[LDA (VWN)] tolbachite (CuCl2) [C2/m]: total magnetic moment per atom = 0.00 Bohr magnetons per atom
[LDA] WFeCo3Cu3 [P-4m2]: total magnetic moment per atom = 0.49 Bohr magnetons per atom
[PBEsol] CuCrTiS4 [Imma], -0.5% biaxial strain in the (100) plane: total magnetic moment per atom = 0.41 Bohr magnetons per atom
[LAK] CoPtNi2 [C2/m]: total magnetic moment per atom = 1.01 Bohr magnetons per atom